Simulation summary

formula & case & theory & remark & vertical level for charge -2 → -1 above the VBM of orthorhombic HfO$_2$ [eV] & E$_{relax}$ after vertical transition (-2 → -1) [eV] & 1D configuration coordinate offset ΔQ, charge states -1/-2 [amu^½ Å] \\
\hline
an O vacancy near the interface of orthorhombic HfO2(100) on amorphous SiO2 & 5.7 Å into the amorphous SiO2 from interface 1, at a site bonded to 2 Si & DFT-HSE06 & one site in one model; a metastable level; includes a wider rearrangement of the stack; not converged with the cell's size; this method missed its lab check & 3.44 & 1.50 & 2.6 \\